First-principles data

When C segregated at the Σ5 (310)[001] symmetric tilt grain boundary in fcc Au (1 solute atom per 0.54 nm²) is calculated with RPBE (remark: the same calculation in r2SCAN missed its lab check), the solute binding energy at the most stable site relative to an interstitial site in bulk Au, negative if bound is -0.76 eV.